Calculated properties

transition-state theory on RPBE//r2SCAN+rVV10 predicts that the ligand transfer F* + SiCl(CH3)3 → Cl* + SiF(CH3)3, which hands Cl to a top Si atom (originally bonded to 3 O and 1 F) on amorphous SiO₂ film surface carrying 4.1 fluorine atoms per nm² (1.45 nm² slab cell) (remark: r2SCAN+rVV10 missed its lab check on barriers; one patch of a glass that a learned potential made; the surface is metastable, as it has a lower form) has a log10 of the rate of crossing the barrier in s⁻¹ (from the gas at 1 Torr, per free site, 150 °C) of -28.3, a log10 of the rate of crossing the barrier in s⁻¹ (from the gas at 1 Torr, per free site, 250 °C) of -22.9 and a log10 of the rate of crossing the barrier in s⁻¹ (from the gas at 1 Torr, per free site, 350 °C) of -19.1.